First-principles data

trigonal PdCrSe3 (P3); r²SCAN+rVV10; formation energy -0.5 eV per atom